Computed values

CoPt2 (P-3m1) was studied in r2SCAN meta-GGA, where its E_form equals -0.11 eV/atom.